Computed values

At the transition-state theory on HSE06-D3(BJ)//r2SCAN+rVV10 with a ωB97M-V cluster correction level, the etch step (*N)2(*NH)SiH + HCl(g) → (*N)2(*NH)SiCl + H2(g) (HCl replacing H) on (0001)-oriented β-Si3N4 covered by NH2 and NH species at respective areal densities of 6.0 and 6.0 per nm² (1.50 nm² supercell) (remark: r2SCAN+rVV10 missed its lab check on barriers; a higher saddle may lie on the way) shows a log10(r/s⁻¹) for barrier crossing per vacant site from the gas at 1 Torr and 250 °C of -6.7 and a log10(r/s⁻¹) for barrier crossing per vacant site from the gas at 1 Torr and 600 °C of -2.7.
According to transition-state theory on HSE06-D3(BJ)//r2SCAN+rVV10 with a CCSD(T) cluster correction, the reaction SiH4(g) + Cl* → SiH3* + HCl(g) (exchange with a surface group; the two bonds swap partners) at a surface Si atom on Cl-passivated Si(111) (1.15 nm² surface cell) (remark: not checked against measurements; a lower path may exist) has a log10(r/s⁻¹) per free site from the gas at 1 Torr and 400 °C of -29.4, a log10(r/s⁻¹) per free site from the gas at 1 Torr and 600 °C of -21.8, a log10(r/s⁻¹) per free site from the gas at 1 Torr and 800 °C of -17.1 and a log10(r/s⁻¹) per free site from the gas at 1 Torr and 1000 °C of -13.8.
At the transition-state theory on r2SCAN+rVV10 level, the etch step (*Ge)2(*GeH)Ge• + CH3Cl(g) → (*Ge)2(*GeH)GeCl + CH3(g) (the dangling bond taking Cl from CH3Cl) on (2×1) Ge(100) with one hydrogen atom chemisorbed on each atom of the surface dimers (1.28 nm² supercell) (remark: this method missed its lab check on barriers; semilocal DFT tends to lower or remove radicals' barriers) shows a log10(r/s⁻¹) for barrier crossing per vacant site from the gas at 1 Torr and 25 °C of 0.0, a log10(r/s⁻¹) for barrier crossing per vacant site from the gas at 1 Torr and 250 °C of 1.6, a log10(r/s⁻¹) for barrier crossing per vacant site from the gas at 1 Torr and 600 °C of 2.7, a log10 of the elementary-step rate constant in s⁻¹ from the adsorbed state at T = 25 °C of 6.0, a log10 of the elementary-step rate constant in s⁻¹ from the adsorbed state at T = 250 °C of 8.9 and a log10 of the elementary-step rate constant in s⁻¹ from the adsorbed state at T = 600 °C of 10.5.
According to transition-state theory on HSE06-D3(BJ)//r2SCAN+rVV10, the reaction N-AlH2(NEtMe2)* + NH3 → N-AlH(NH2)(NEtMe2)* + H2 (co-reactant's ligand exchange; following N-H* + AlH3(NEtMe2) → N-AlH2(NEtMe2)* + H2; the grafted Al is bonded to one N and two NH2 of the surface) on (10-10) face of AlN with all outermost Al singly NH2-terminated and all outermost N singly H-terminated (0.93 nm² surface cell) (remark: r2SCAN+rVV10 missed its lab check on barriers; a ligand had already left the adsorbed group, unlike in the equation; the reference surface relaxed to a lower form; the starting fragment isn't quite the equation's) has a log10(r/s⁻¹) per free site from the gas at 1 Torr and 100 °C of -2.7, a log10(r/s⁻¹) per free site from the gas at 1 Torr and 200 °C of -1.8, a log10(r/s⁻¹) per free site from the gas at 1 Torr and 300 °C of -1.3, a log10(r/s⁻¹) per free site from the gas at 1 Torr and 400 °C of -0.8, a log10 surface reaction rate constant (s⁻¹, from the adsorbed state, 100 °C) of 4.0 and a log10 surface reaction rate constant (s⁻¹, from the adsorbed state, 200 °C) of 5.6.
According to transition-state theory on RPBE//r2SCAN+rVV10, the reaction (O)2SiH(NMe2)* + H2O → (O)2SiH(OH)* + HNMe2 (co-reactant's ligand exchange; following O-H* + SiH(NMe2)3 → O-SiH(NMe2)2* + HNMe2 and then O-H* + O-SiH(NMe2)2* → (O)2SiH(NMe2)* + HNMe2; the grafted Si is bonded to two O of the surface) on amorphous SiO2 with 4.1 OH per nm² (1.45 nm² cell) (remark: r2SCAN+rVV10 missed its lab check on barriers; one patch of a glass that a learned potential made) has a log10(r/s⁻¹) per free site from the gas at 1 Torr and 100 °C of -8.3, a log10(r/s⁻¹) per free site from the gas at 1 Torr and 200 °C of -6.3, a log10(r/s⁻¹) per free site from the gas at 1 Torr and 300 °C of -4.9 and a log10(r/s⁻¹) per free site from the gas at 1 Torr and 400 °C of -4.0.
At the transition-state theory on RPBE//r2SCAN+rVV10 level, the etch step PF3(g) → F (on 1 Ti) + PF2 (on 1 O and 1 Ti) (PF3 breaking its P-F bond) on pristine TiO2-terminated (001) facet of SrTiO3 in its tetragonal phase (surface unit cell of 1.21 nm²) (remark: not checked against measurements) shows a log10(rate/s⁻¹) per free site, from the gas at 1 Torr and 250 °C of -3.9 and a log10(rate/s⁻¹) per free site, from the gas at 1 Torr and 600 °C of -1.9.
At the transition-state theory on rev-vdW-DF2//r2SCAN+rVV10 level, the reaction SiCl4(g) → SiCl3* + Cl* (dissociative adsorption) at the two atoms of one dimer (bare Si and bare Si) on otherwise H-covered 3C-SiC(001)-2×1 (1.52 nm² cell) (remark: r2SCAN+rVV10 missed its lab check on barriers) shows a log10(rate/s⁻¹) per free site from the gas at 1 Torr, 1100 °C of 2.1, a log10(rate/s⁻¹) per free site from the gas at 1 Torr, 1350 °C of 2.2, a log10(rate/s⁻¹) per free site from the gas at 1 Torr, 1600 °C of 2.2 and a log10 k_ads→TS (k in s⁻¹) at 1100 °C of 11.3.
According to transition-state theory on RPBE//r2SCAN+rVV10, the ligand transfer F* + SiI4 → I* + SiFI3, which hands I to a top Li atom (originally bonded to 5 F) on LiF(100) (1.18 nm² cell) (remark: r2SCAN+rVV10 missed its lab check on barriers) has a log10(rate/s⁻¹) per free site, from the gas at 1 Torr and 150 °C of -17.2, a log10(rate/s⁻¹) per free site, from the gas at 1 Torr and 250 °C of -13.9 and a log10(rate/s⁻¹) per free site, from the gas at 1 Torr and 350 °C of -11.6.
According to transition-state theory on HSE06-D3(BJ)//r2SCAN+rVV10, the ligand transfer F* + SnCl4 → Cl* + SnFCl3, which hands Cl to a top Zr atom (originally bonded to 6 F) on β-ZrF4(-111) (1.80 nm² cell) (remark: r2SCAN+rVV10 missed its lab check on barriers; a lower path may exist; the products lie above the transition state; the saddle may be that of another motion) has a log10(rate/s⁻¹) per free site, from the gas at 1 Torr and 150 °C of -2.0, a log10(rate/s⁻¹) per free site, from the gas at 1 Torr and 250 °C of -1.6, a log10(rate/s⁻¹) per free site, from the gas at 1 Torr and 350 °C of -1.3, a log10 k_ads→TS (s⁻¹) at 150 °C, adsorbed state as reactant of 2.4, a log10 k_ads→TS (s⁻¹) at 250 °C, adsorbed state as reactant of 4.1 and a log10 k_ads→TS (s⁻¹) at 350 °C, adsorbed state as reactant of 5.3.
At the transition-state theory on HSE06-D3(BJ)//r2SCAN+rVV10 level, the etch step Cl2(g) → Cl (on a further Ge) + Cl (on a further Si), with the surface's Si-Ge parted (the first reaction of Cl2 near the Si-Ge dimer bond of (*Ge)2(*GeH)SiH) on Si0.5Ge0.5(100)-(2×1), with one H on each dimer atom (near the site: one Ge atom starts bonded to H at 1.54, Si at 2.40, Si at 2.41, Si at 2.44 Å, 1.22 nm² cell) (remark: r2SCAN+rVV10 missed its lab check on barriers; another bond may react more easily; one random arrangement of the alloy) shows a log10(rate/s⁻¹) per free site, from the gas at 1 Torr and 25 °C of -2.3, a log10(rate/s⁻¹) per free site, from the gas at 1 Torr and 250 °C of -0.3, a log10(rate/s⁻¹) per free site, from the gas at 1 Torr and 600 °C of 1.0, a log10 k_ads→TS (s⁻¹) at 25 °C, adsorbed state as reactant of 4.0, a log10 k_ads→TS (s⁻¹) at 250 °C, adsorbed state as reactant of 7.4 and a log10 k_ads→TS (s⁻¹) at 600 °C, adsorbed state as reactant of 9.3.
At the transition-state theory on rev-vdW-DF2//r2SCAN+rVV10 level, the reaction O-H* + SnCl4 → O-SnCl3* + HCl (first ligand exchange) on hydroxylated bixbyite In2O3(111) (3.4 bridging OH nm⁻²) (surface cell area 1.78 nm²) (remark: r2SCAN+rVV10 missed its lab check on barriers; a lower path may exist; the products lie above the transition state) shows a log10(rate/s⁻¹) per free site from the gas at 1 Torr, 400 °C of 2.9, a log10 k_ads→TS (k in s⁻¹) at 100 °C of -2.9, a log10 k_ads→TS (k in s⁻¹) at 200 °C of 0.6, a log10 k_ads→TS (k in s⁻¹) at 300 °C of 2.8 and a log10 k_ads→TS (k in s⁻¹) at 400 °C of 4.4.
According to transition-state theory on RPBE//r2SCAN+rVV10, the reaction Si2H6(g) → SiH3* + SiH3* (dissociative adsorption) at the two atoms of one dimer (bare As and bare As) on clean GaAs(001)-β2(2×4) (the dimer is a top one, 2.55 nm² cell) (remark: r2SCAN+rVV10 missed its lab check on barriers) has a log10(rate/s⁻¹) per free site from the gas at 1 Torr, 400 °C of -13.5, a log10(rate/s⁻¹) per free site from the gas at 1 Torr, 550 °C of -10.6 and a log10(rate/s⁻¹) per free site from the gas at 1 Torr, 700 °C of -8.5.
According to transition-state theory on r2SCAN+rVV10, the etch step NF3(g) → 2 F (each on 1 Zr) + F (on 2 Zr) + N (on 1 O), which forms NO, with the surface's Zr-O and Zr-O parted, where the NO is held as a cation (NF3 breaking its N-F bond) on clean (-111)-oriented slab of monoclinic ZrO2 (surface unit cell of 1.33 nm²) (remark: not checked against measurements) has a log10(rate/s⁻¹) per free site, from the gas at 1 Torr and 25 °C of 4.7, a log10(rate/s⁻¹) per free site, from the gas at 1 Torr and 250 °C of 3.4, a log10(rate/s⁻¹) per free site, from the gas at 1 Torr and 600 °C of 2.9, a log10 k_ads→TS (s⁻¹) at 25 °C, adsorbed state as reactant of 8.5, a log10 k_ads→TS (s⁻¹) at 250 °C, adsorbed state as reactant of 10.1 and a log10 k_ads→TS (s⁻¹) at 600 °C, adsorbed state as reactant of 11.0.
According to transition-state theory on HSE06-D3(BJ)//r2SCAN+rVV10, the reaction SiH3(g) + H* → SiH4(g) (abstraction by a radical) at a surface C atom on hydrogen-terminated diamond (001) (2×1) surface (surface cell area 1.01 nm²) (remark: r2SCAN+rVV10 missed its lab check on barriers) has a log10(rate/s⁻¹) per free site from the gas at 1 Torr, 700 °C of 1.4, a log10(rate/s⁻¹) per free site from the gas at 1 Torr, 900 °C of 2.0 and a log10(rate/s⁻¹) per free site from the gas at 1 Torr, 1100 °C of 2.4.
At the transition-state theory on HSE06-D3(BJ)//r2SCAN+rVV10 level, the etch step Cl2(g) → Cl (on 1 O) + Cl (on 1 W) (Cl2 breaking its Cl-Cl bond) on clean (001)-oriented slab of monoclinic WO3 (surface unit cell of 1.08 nm²) (remark: not checked against measurements) shows a log10(rate/s⁻¹) per free site, from the gas at 1 Torr and 25 °C of -21.5, a log10(rate/s⁻¹) per free site, from the gas at 1 Torr and 250 °C of -11.6, a log10(rate/s⁻¹) per free site, from the gas at 1 Torr and 600 °C of -6.2, a log10 k_ads→TS (s⁻¹) at 25 °C, adsorbed state as reactant of -19.0, a log10 k_ads→TS (s⁻¹) at 250 °C, adsorbed state as reactant of -5.9 and a log10 k_ads→TS (s⁻¹) at 600 °C, adsorbed state as reactant of 1.0.
According to transition-state theory on rev-vdW-DF2//r2SCAN+rVV10, the ligand transfer F* + SiHCl(CH3)2 → H* + SiFCl(CH3)2, which hands H to a top Mg atom (originally bonded to 5 F) on (110) MgF2 surface (surface unit cell of 1.58 nm²) (remark: r2SCAN+rVV10 missed its lab check on barriers; a lower path may exist; the barrier may be largely the molecule's release from another site; the products lie above the transition state) has a log10(rate/s⁻¹) per free site, from the gas at 1 Torr and 150 °C of -8.9, a log10(rate/s⁻¹) per free site, from the gas at 1 Torr and 250 °C of -7.1, a log10(rate/s⁻¹) per free site, from the gas at 1 Torr and 350 °C of -5.9, a log10 k_ads→TS (s⁻¹) at 150 °C, adsorbed state as reactant of -6.5, a log10 k_ads→TS (s⁻¹) at 250 °C, adsorbed state as reactant of -3.0 and a log10 k_ads→TS (s⁻¹) at 350 °C, adsorbed state as reactant of -0.6.
According to transition-state theory on ωB97M-V//r2SCAN+rVV10, the ligand transfer O* + CH3COCl → O-CO(CH3)* + Cl*, which hands Cl to a top Mg atom (originally bonded to 5 O) on bare MgO(100) (1.41 nm² cell) (remark: not checked against measurements) has a log10(rate/s⁻¹) per free site, from the gas at 1 Torr and 150 °C of 3.1, a log10(rate/s⁻¹) per free site, from the gas at 1 Torr and 250 °C of 2.6, a log10(rate/s⁻¹) per free site, from the gas at 1 Torr and 350 °C of 2.3, a log10 k_ads→TS (s⁻¹) at 150 °C, adsorbed state as reactant of 8.7, a log10 k_ads→TS (s⁻¹) at 250 °C, adsorbed state as reactant of 9.3 and a log10 k_ads→TS (s⁻¹) at 350 °C, adsorbed state as reactant of 9.7.
At the transition-state theory on RPBE//r2SCAN+rVV10 level, the etch step NF3(g) → 2 F (each on 1 Ti) + NF (on 1 O), with the surface's Ti-O parted (NF3 breaking its N-F bond) on TiO2 (rutile, P4₂/mnm, clean (110) surface) (surface unit cell of 1.15 nm²) (remark: not checked against measurements; sensitive to the slab's thickness) shows a log10(rate/s⁻¹) per free site, from the gas at 1 Torr and 25 °C of -15.0, a log10(rate/s⁻¹) per free site, from the gas at 1 Torr and 250 °C of -7.8 and a log10(rate/s⁻¹) per free site, from the gas at 1 Torr and 600 °C of -3.8.
According to transition-state theory on r2SCAN+rVV10, the reaction O-InCl2* + H2O → O-InCl(OH)* + HCl (co-reactant's ligand exchange; following O-H* + InCl3 → O-InCl2* + HCl; the grafted In is bonded to one O and two OH of the surface) on hydroxylated β-Ga2O3(010), with 5.8 terminal OH and 5.8 bridging OH per nm² (1.37 nm² cell) (remark: this method missed its lab check on barriers; the barrier may be largely the molecule's release from another site; the products lie above the transition state) has a log10(rate/s⁻¹) per free site from the gas at 1 Torr, 200 °C of 0.0, a log10(rate/s⁻¹) per free site from the gas at 1 Torr, 300 °C of 0.3, a log10(rate/s⁻¹) per free site from the gas at 1 Torr, 400 °C of 0.5, a log10 k_ads→TS (k in s⁻¹) at 100 °C of -0.4, a log10 k_ads→TS (k in s⁻¹) at 200 °C of 2.3 and a log10 k_ads→TS (k in s⁻¹) at 300 °C of 4.1.